| Formula | Space group | Case | Functional | Remark | Result |
|---|---|---|---|---|---|
| cubic Sc2O3 | Ia-3 | interstitial Ar, in the lowest form on its migration path | HSE06 | not checked against measurements | relaxation volume (charge 0) 20.2 Å³ |
| O vacancy with 2 La in place of 2 Hf beside it near the interface of amorphous HfO2 on monolayer WSe2 | - | distance from interface 1 into the amorphous HfO₂: 2.0 Å | HSE06+D3(BJ) | one site in one model; shallow levels aren't counted | stable charge across the gap of monolayer WSe2 0.00 e |
| m-HfO₂ | - | Nb replacing Hf paired with an O interstitial, charge -2, spin 1/2, about C1 symmetry, nucleus: Nb with 8 O at 2.03 to 2.37 Å, part of the defect and with the most spin | PBEsol on HSE06 geometries | not checked against measurements | quadrupole coupling eQVzz/h of ⁹³Nb 71.6 MHz |
| Al(CH₃)₂Cl* dissociation to Al(CH₃)₂* and Cl* on the Al/Sc-terminated Al₃Sc(111) surface at a preadsorbed CH₃ coverage of 8.6 nm⁻² | - | 1.16 nm² of surface per periodic cell | RPBE//rev-vdW-DF2 | the reactant is unbound in this method, so this means little | activation barrier from the adsorbed reactant 2.04 eV |
| (2×1)-reconstructed Si(100) surface with each dimer atom capped by a single H | - | band of the bend of CH bonded to two C (the 9th highest in wavenumber of 9 such; one mode per cell) at the reacting site after the step Si-H* + SiPh(OMe)3 → Si-SiPh(OMe)2* + MeOH, cell covering 1.2 square nanometres | GGA-PBEsol | not checked against measurements; the product may have lower forms | infrared intensity (per cell, field normal to the surface) 15 km/mol |
| clean RuAl(110) surface | - | ordered monolayer of the thiol C6H6S (R-SH → RS* + ½ H2, R = phenyl), 3.99 molecules/nm², 2 per cell | rev-vdW-DF2 | r2SCAN+rVV10's magnetism here may be an artefact; a ring has leant over, and binds through its carbons | mean number of bonds to the surface 6.5 per molecule; mean bond length from the molecule's C to the surface's Ru 2.26 Å; bond length from the molecule's C to the surface's Al 2.24 Å; mean bond length from the molecule's S to the surface's Ru 2.33 Å; mean bond length from the molecule's S to the surface's Al 2.45 Å |
| bare Co(0001) | - | surface Co atom (bonded to 9 Co, and to C and Mo of the adsorbate; 0.1 Å above the adsorbate-free surface's top heavy atom; one of 3 alike) beside the adsorbed product of the step Mo(CO)6 → Mo(CO)5* + CO*, coverage 1.19 per nm² | PBEsol ΔSCF on r2SCAN+rVV10 geometries | its lab check passed, but had no case like this; its calibration, in a metal, may not carry over; the product may have lower forms; about the mean of a spin-split line | core-level Co 2p3/2 binding energy (from the Fermi level, calibrated to one measured line) 778.23 eV |
| O vacancy near an interface of the HfO₂/SiO₂/Si(110) stack | - | 0.5 Å into the amorphous SiO2 from interface 1, the upper (110) face of Si against SiO2, total charge 0, reaction: Si-Si + HF → Si-F + H-Si | HSE06 | one path at one site in one model; not checked against measurements | forward barrier 0.28 eV; reverse barrier 2.53 eV; reaction energy (final less initial state) -2.25 eV |
| Ni₂Si | Pnma | Cd replacing Si, chemical potentials bounded by the elemental phases or spontaneous vacancy formation, competing compounds not considered | PBEsol on r2SCAN geometries | not checked against measurements | solution energy (Ni-rich, Cd from bulk Cd) 0.47 eV; solution energy (Si-rich, Cd from bulk Cd) 2.34 eV |
| a-HfO₂/1L-MoS₂ heterostructure | - | O atom (bonded to 3 Hf at 2.12 to 2.29 Å; 0.0 Å from the defect's centre; 2.0 Å into the amorphous HfO2 from the interface) at an O dangling bond (backed by three Hf) (charge 0; spin moment 1 μB; 2.0 Å into the amorphous HfO2 from the interface) in a stack | r2SCAN ΔSCF on HSE06+D3(BJ) geometries | atoms' shifts narrowly missed their lab check; one small model of the interface; the mean of any spin-split line; the carrier is trapped on other atoms nearby | core-level O 1s binding-energy shift (relative to the same atom without the defect) -2.24 eV |
| amorphous In-Ga-Zn-O (In:Ga:Zn = 1:2:1) | - | Zn atom (bonded to 6 O; to 5 O without the defect; 2.33 Å from the defect) at interstitial H (charge -1; as a hydroxyl; nearest metals Zn at 2.3 Å, Zn at 2.4 Å, Zn at 2.6 Å, Ga at 2.8 Å and Ga at 3.5 Å) | LAK on r2SCAN geometries | such values missed their lab check; a learned potential made the glass; metals trap two of the electrons, and in HSE06 such forms are almost never as stable as charge +1; includes a lasting rearrangement of the glass | quadrupole coupling C_Q of ⁶⁷Zn -16.5 MHz |
| Ti₂CN | I4₁/amd | Mn replacing Ti, atomically ordered alloy | r²SCAN | - | Bader charge of Mn 1.34 e; magnetic moment of Mn 3.20 μB; relaxation volume -0.5 Å³; shortest Mn-C distance 2.08 Å; shortest Mn-N distance 2.20 Å |